Computed values

- amorphous InGaZnO4 of low density (5.24 g/cm³), Ga atom (bonded to 4 O at 1.79 to 1.86 Å), defect-free, quenched sample 5: r2SCAN (remark: such values missed their lab check; a learned potential made the glass) quadrupole coupling C_Q of ⁷¹Ga 14.8 MHz, field-gradient asymmetry η 0.87
- OH-terminated amorphous SiO₂ (4.1 OH nm⁻²), Si atom (in C4H10OSi; bonded to O and C, and to 2 O of the surface) of the adsorbed product of the step O-H* + O-Si(nPr)(OMe)2* → (O)2Si(nPr)(OMe)* + MeOH (earlier: Si(nPr)(OMe)3 binds at O-H and loses OMe as MeOH), θ = 0.69 nm⁻²: r2SCAN ΔSCF on r2SCAN+rVV10 geometries (remark: not checked against measurements; one small patch, and a learned potential made the glass; the surface is metastable, as it has a lower form; the product may have lower forms) core-level Si 2p3/2 binding-energy shift (relative to Si bonded to 3 O and C in gaseous Si(nPr)(OMe)3) 1.01 eV, initial-state part of the Si 2p3/2 shift (relative to Si bonded to 3 O and C in gaseous Si(nPr)(OMe)3) 1.64 eV, final-state (screening) part of the Si 2p3/2 shift (relative to Si bonded to 3 O and C in gaseous Si(nPr)(OMe)3) -0.63 eV
- hydroxylated (1̄11)-oriented monoclinic HfO₂ surface with 2.3 × 10¹⁴ terminal and 2.3 × 10¹⁴ bridging OH per cm², band of the skeletal bend at CH bonded to two C (mixed with the skeletal bend at C bonded to two C and N; the 2nd highest in wavenumber of 3 such; 2 modes per cell) at the reacting site after the step OH* + aniline → NHPh* + H2O, cell area 1.3 nm²: rev-vdW-DF2 (remark: such values missed their lab check in r2SCAN+rVV10; the product may have lower forms) harmonic wavenumber (intensity-weighted mean) 592 cm-1
- H-covered Si(001)-2×1, strained by −3.0% in its plane, reaction H* + H* → H2(g) (recombinative desorption) at neighbouring atoms of two dimers in one row (Si-H and Si-H), 2.22 nm² cell: RPBE//r2SCAN+rVV10 (remark: r2SCAN+rVV10 missed its lab check on barriers) activation barrier 2.15 eV, reverse barrier (from the adsorbed products) 0.00 eV, overall barrier (largest rise from any state to a later one, desorption included) 2.15 eV